DFT results

r2SCAN run on Zn6Se5S [P31m] finished: m_e* = 0.14 m_0
PBEsol run on Sr4SSe3 [P4/mmm] (remark: doubtful) finished: m_e* = 0.37 m_0
HISS run on Cu4 S2 Te2 Ti1 [Fmm2] finished: m_e* = 0.61 m_0
N12-SX run on Na4 P2 Ra1 [R-3m] finished: m_e* = 0.14 m_0
AK13 run on F8 Hg1 Sb2 [C2/m] finished: m_e* = 1.91 m_0
r²SCAN+D3(BJ) run on Mg1 O2 Tl2 [R-3m] finished: m_e* = 0.33 m_0
PBEsol run on In4S4TeSe [Imm2] finished: m_e* = 0.23 m_0
r²SCAN+D3(BJ) run on Br3 F1 I4 [Imm2] finished: m_e* = 0.84 m_0